DFT-HSE06 predicts that missing O atom near the interface of amorphous Al₂O₃ with amorphous SiO₂ (z = 3.2 Å into a-Al₂O₃ (z = 0 at interface 2), bonding neighbors: 3 Al) (remark: one site in one model; this method missed its lab check) has a one third of the trace of the 27Al hyperfine tensor A, atom with the most spin, charge state +1 of 1047.3 MHz.

DFT-HSE06 gives a Ge vacancy near the interface of SiO2 on relaxed Si0.25Ge0.75(001) (4.7 Å into the Si0.25Ge0.75 from interface 2, at a site bonded to 3 Ge + 1 Si) (remark: one site in one model; includes a wider rearrangement of the stack; not converged with the cell's size; this method missed its lab check) a vertical charge transition level above the Si₀.₂₅Ge₀.₇₅ VBM (charge 0 → -1) of 0.41 eV, a reorganisation energy released in charge state -1 after vertical charge transition from 0 of 0.20 eV, a vertical charge transition level above the Si₀.₂₅Ge₀.₇₅ VBM (charge -1 → 0) of 0.02 eV, a reorganisation energy released in charge state 0 after vertical charge transition from -1 of 0.18 eV and a mass-weighted displacement ΔQ between charge states 0 and -1 of 5.8 amu^½ Å.